First-principles data

Q: What does DFT-PBEsol give for cubic AsBa2LaO6 (Fm-3m, no. 225) (remark: doubtful)?
A: The direction-averaged hole mass m_h (harmonic mean) is 1.642 m_0.

Task: estimate the PBEsol+D3(BJ) result for NaCdP (P63/mmc) (remark: doubtful: it relaxed to a cell whose proportions differ from the given one's by over 8%).
Answer: formation energy per atom -0.3 eV atom⁻¹

Q: What does rev-vdW-DF2 give for tetragonal scandium rhodium platinum boride (ScRh2PtB) (P4/mmm, no. 123)?
A: The c33 is 416.0 GPa, the c44 is 58.59 GPa, the ν (Hill average) is 0.315, the isotropic aggregate V_P is 5.504 km/s, the v_t (polycrystal) is 2.861 km/s and the θ_D from elastic constants is 394.4 K.

Task: estimate the PBE0-1/3 result for rhombohedral lithium silver lead chloride (LiAgPb2Cl6) (R3, no. 146).
Answer: theoretical lowest direct bandgap 6.117 eV

Q: What does DFT (LDA) give for trigonal lithium rhodium sulfide (LiRhS2) (P-3m1, no. 164)?
A: The lowest optical phonon frequency at Γ (imaginary shown as negative) is 200.6 cm⁻¹.

Q: What does DFT-HSE06 give for cubic nickel diantimonide (Fm-3m, no. 225)?
A: The lowest optical phonon frequency at Γ (imaginary shown as negative) is 118.8 cm⁻¹.

Task: estimate the DFT-HSE06 result for monoclinic ordered ZnS0.5Te0.5 (C2, no. 5).
Answer: theoretical E_g 1.9 eV
When ZnS0.5Te0.5 (alloy) is measured, the band gap is 2.36 eV.

Q: What does DFT-r2SCAN give for tetragonal cesium sodium magnesium arsenide (CsNaMg2As2) (P4mm, no. 99)?
A: The direction-averaged hole mass m_h (harmonic mean) is 0.637 m_0.

Q: What does DFT-r2SCAN give for orthorhombic Bi4O4S3 (Amm2, no. 38) (remark: without LO-TO splitting)?
A: The highest phonon wavenumber at q = 0 (without LO–TO splitting) is 452 cm⁻¹.

Q: What does r2SCAN+D4 give for monoclinic rubidium lanthanum bismuth telluride (Rb2LaBiTe4) (P2/m, no. 10)?
A: The theoretical E_g is 1.8 eV.

Q: What does DFT-r2SCAN give for monoclinic calcium cadmium copper oxide (Ca4CdCuO6) (C2/m, no. 12) (remark: doubtful: the cell and its end members may not have kept one structure)?
A: The mixing enthalpy with respect to Immm Ca2CuO3 and Immm Ca2CdO3 is -2.672 meV atom⁻¹.

Task: estimate the DFT-r2SCAN result for monoclinic nickel cadmium antimonide (Ni4CdSb) (C2/m, no. 12).
Answer: mean Cd-site bond distance (CN = 12) 2.709 Å

Task: estimate the PET-MAD-S 1.6 (machine-learned potential) result for ScHfTi2P2 (I4mm).
Answer: formation energy per atom -1.2 eV atom⁻¹

Q: What does r2SCAN+D3(BJ) give for tetragonal ordered Si0.75Ge0.25S2 (I-42m, no. 121)?
A: The electron effective mass m* is 0.58 m_0.

Task: estimate the DFT-r2SCAN result for monoclinic AlAs2Ga3Sb2 (Pm, no. 6).
Answer: V/N 26 A^3/atom

Q: What does DFT (LDA) give for monoclinic As2GeMg2P2Sn (C2, no. 5)?
A: The theoretical E_g is 1.0 eV.